DFT results

glassy MgSiO3, reaction Mg-O + H2O → Mg-OH + H-O of one molecule with one Mg-O bond, at one 2.35 Å bond picked as typical, with the attacked Mg bonded to 6 O, and the leaving O to 1 Si and 3 Mg at angles of 79°, 113° and 126° to the bond, before the molecule comes by r2SCAN+rVV10 (remark: a learned potential made the glass) → Bader charge on the attacked Mg atom 1.70 e, atoms-in-molecules (AIM) net charge of the leaving oxygen -1.65 e